DFT results

r²SCAN predicts that molybdenum incorporated on the vanadium sublattice in V₂N (space group P3̄1m) (remark: not checked against measurements) has a solution energy of Mo relative to bulk Mo and bulk V of 1.22 eV. PBEsol on r2SCAN geometries predicts that interstitial Fe in TiAlN2 (space group I41/amd) (an ordered alloy) (remark: not checked against measurements) has a solution energy of Fe relative to bulk Fe of 6.59 eV. PBEsol on r2SCAN geometries predicts that one extra Bi atom in porous carbon-doped silicon oxide (SiCOH) with two methyl groups for each three Si (for q = 0, averaged over cells with only the lowest-energy site of each counted) (remark: not checked against measurements; the glass is a bond-switching model) has a solution energy relative to bulk Bi of 2.82 eV and a solution energy relative to a free Bi atom of -0.08 eV. PBEsol on r2SCAN geometries predicts that Hf on Pt's site in PtAl2 (space group Fm-3m) (remark: not checked against measurements) has a solution energy of Hf relative to bulk Hf and bulk Pt of 4.62 eV. PBEsol on r2SCAN geometries predicts that Al on Si's site in Mo3Si (space group Pm-3n) (rich limits set by the pure elements or spontaneous vacancies, ignoring other compounds) (remark: not checked against measurements) has a solution energy of Al under Mo-rich conditions, relative to bulk Al of -1.02 eV and a solution energy of Al under Si-rich conditions, relative to bulk Al of 0.46 eV. r²SCAN predicts that copper incorporated on the niobium sublattice in Al₃Nb (space group I4/mmm) (element-rich limits at μi = μi(pure element) or where a vacancy formation energy reaches zero, other compounds neglected) (remark: not checked against measurements) has a solution energy of Cu under Nb-rich conditions, relative to bulk Cu of 2.55 eV and a solution energy of Cu under Al-rich conditions, relative to bulk Cu of 0.63 eV. DD-PBE0 on r2SCAN geometries predicts that an Ir atom inserted into amorphous Ga₂O₃ (q = +3, midgap Fermi level, mean over the most stable site in each supercell) (remark: not checked against measurements; a learned potential made the glass; the glass settled further in some cells) has a solution energy relative to a free Ir atom of -6.41 eV. PBEsol on rescaled r2SCAN geometries predicts that one Cl atom captured by the C monovacancy in Mo₂C (space group Pbcn) (relative to the defect-free crystal, Cl adjacent to 6 Mo, HCl as Cl source and H₂ as by-product, pure C as reservoir for the removed C) (remark: not checked against measurements) has a solution energy without ZPE correction of 5.15 eV and a solution energy with zero-point vibrational energy (ZPVE) evaluated at the r2SCAN level of 5.16 eV. optB86b-vdW on r2SCAN geometries predicts that interstitial rhenium in MoC (space group P6̄m2) (remark: not checked against measurements; it pushes an atom of Mo off its site) has a solution energy of Re relative to bulk Re of 9.03 eV. RPBE on r2SCAN geometries gives osmium incorporated on the nickel sublattice in Ni₃Si (space group Pm3̄m) (element-rich limits at μi = μi(pure element) or where a vacancy formation energy reaches zero, other compounds neglected) (remark: not checked against measurements) a solution energy of Os under Ni-rich conditions, relative to bulk Os of 1.19 eV and a solution energy of Os under Si-rich conditions, relative to bulk Os of 0.62 eV. optB86b-vdW on r2SCAN geometries predicts that lithium incorporated on the iridium sublattice in IrSi (space group Pnma) (remark: not checked against measurements) has a solution energy of Li relative to bulk Li and bulk Ir of 0.34 eV. optB86b-vdW on r2SCAN geometries gives Re on Ta's site in TiTaN2 (space group I41/amd) (an ordered alloy) (remark: not checked against measurements) a solution energy of Re relative to bulk Re and bulk Ta of 3.43 eV.